1. CoPt2Cu (space group R3m): PET-OMat-S (machine-learned potential) ΔEf -0.01 eV per atom